| Crystal | Symmetry | Case | Method | Remark | Result |
|---|---|---|---|---|---|
| IrPd2 | I4/mmm | - | PET-OMat-S (machine-learned potential) | - | E_f 0.11 eV atom⁻¹ |
| NaLi2Rh3S6 | R-3 | +1.6% uniaxial strain along [0001] | PBEsol | - | volume 16.4 Å^3/atom |
| CaFe2B2 | I4/mmm | - | HISS | - | magnetic moment per atom 0.00 μ_B/atom |
| ZrNbC2 | P-3m1 | - | HSE06 | - | lowest optical-branch frequency at the BZ center (negative for an imaginary mode) 101.6 cm^-1 |
| Hf2SSeTe2 | Pmm2 | under an applied pressure of 2 GPa | HSE06 | - | theoretical E_gap 0.00 eV |
| Ti6Y2N | P-3m1 | - | PET-OMAD-S (machine-learned potential) | - | volume 18.2 Å^3/atom |
| CO2 | R-3c | under an applied pressure of 0.5 GPa | r²SCAN+rVV10 | doubtful | harmonic average of the effective mass of holes over crystal directions 4.162 m₀ |
| Co3Ge | Pm-3m | - | PBEsol | - | stiffness matrix element C12 108.1 GPa; stiffness matrix element C44 109.1 GPa; maximum spin magnetic moment on a single atom 0.952 μB; ν (Hill average) 0.257; longitudinal sound speed in the polycrystalline material 5.246 km s⁻¹; isotropic aggregate VS 2.999 km s⁻¹ |
| Sr2NaO2I | R-3m | - | PBEsol | - | electron effective mass m* 0.47 m₀ |
| IrNi3Ge2Si2 | Amm2 | - | HSE06 | doubtful: it includes the strain energy of another functional's geometry | E_f -0.39 eV atom⁻¹ |
| B20 PtAl | P213 | +1.5% uniaxial strain along [110], other dimensions held | r2SCAN | - | average distance from each atom to its closest neighbor 2.606 angstrom; smallest first-neighbour distance of platinum 2.602 angstrom; maximum first-shell bond length around platinum 2.652 angstrom |
| Au2Cu | Fmmm | I4/mmm-ordered | r2SCAN | doubtful: two programs disagree under PBEsol | unit-cell edge length a 4.050 angstrom; b 4.054 angstrom |